{"formula": "HfSb2", "sg": "I4/mcm", "case": "(101) surface, 4.5 Å film", "xc": "r²SCAN+SOC", "work function Φ [eV]": 4.6}
{"formula": "Al3N2P", "sg": "I-4m2", "case": "neutral vacancy on the P sublattice, 54-atom cell", "xc": "DFT (PBEsol)", "density of electronic states g(E) within roughly 0.4 eV on either side of the Fermi level [states/eV per atom]": 0.125}
{"formula": "NiRh5", "case": "thin (110)-oriented layer, about 8 Å thick ({100} on the underlying cubic axes), with Pt for the outermost Ni", "xc": "DFT (PBEsol)", "nearest-neighbor distance averaged over all atoms [Å]": 2.598, "thickness d from the bottommost to the topmost atom [Å]": 5.708, "distance from a substituent to the closest unsubstituted atom of the slab [Å]": 2.606}
{"formula": "Ge2HfN8Si3", "sg": "R-3m", "case": "In replacing Si, 1 in 6", "xc": "MACE-MPA-0 (machine-learned potential)", "substitution energy [eV]": 4.4}
{"formula": "Nb5PdRu6", "sg": "Immm", "xc": "r²SCAN+SOC", "calculated VBM–CBM gap [eV]": 0.0}
{"formula": "CSSeY4", "sg": "Imma", "xc": "DFT (r2SCAN)", "avg. distance from Se to its 6 NNs [Å]": 2.766}
{"formula": "CoO3Te", "sg": "Pnma", "case": "(001) face, 10.5 Å film", "xc": "r²SCAN+rVV10", "remark": "not the ground state; doubtful: the result may have an error that comes from the set-up or the analysis", "max. atomic spin moment ms [Bohr magnetons]": 2.582}
{"formula": "AgCo2Ni", "sg": "P4/mmm", "case": "Al replacing Ni, 1 in 8", "xc": "PBEsol+DMFT", "largest local d moment surviving at long times in the paramagnet [Bohr magnetons]": 1.562, "largest instantaneous d-shell magnetic moment [Bohr magnetons]": 1.838}
{"formula": "γ-Ni2O4Si", "case": "Fe replacing Ni, 1 in 8", "xc": "r²SCAN+rVV10", "remark": "doubtful: it includes the strain energy of another functional's geometry", "substitution energy [eV]": -0.1}
{"formula": "As4Ba4Bi3Pd8Sb", "sg": "Amm2", "xc": "MS-PBEl", "density of electronic states g(E) within roughly 0.4 eV on either side of the Fermi level [states/eV per atom]": 0.424}
{"formula": "NbPdTi2", "sg": "P4/mmm", "case": "(110) face, 6.7 Å film", "xc": "DFT (r2SCAN)", "work function Φ [eV]": 4.1}
{"formula": "Co4Fe5Si3", "sg": "Imm2", "xc": "DFT (PBEsol)", "density of electronic states g(E) within roughly 0.4 eV on either side of the Fermi level [states/eV per atom]": 0.629, "GH [GPa]": 111.7, "E_VRH [GPa]": 290.2, "max. atomic spin moment ms [Bohr magnetons]": 2.693, "enthalpy of mixing ΔH_mix from the Fm-3m end members Fe3Si and Co3Si [meV per atom]": -73.72, "νH": 0.299}
{"formula": "MoNbS3Se", "sg": "P1", "xc": "rVV10", "density of electronic states g(E) within roughly 0.4 eV on either side of the Fermi level [states/eV per atom]": 0.595}
{"formula": "F5Rb2Ti", "sg": "Immm", "case": "(010) face, 9.5 Å film", "xc": "hybrid DFT (HSE06)", "magnetization M [Bohr magnetons per atom]": 0.1}
{"formula": "AmP", "sg": "Fm-3m", "xc": "HLE17", "calculated VBM–CBM gap [eV]": 0.0}
{"formula": "GaIn3N6Sc2", "sg": "Cm", "case": "P replacing N (site 6 of 6), 1 in 24", "xc": "DD-RSH-CAM", "calculated largest gap near EF [eV]": 1.731, "calculated E_gap (HOMO-LUMO) [eV]": 1.731}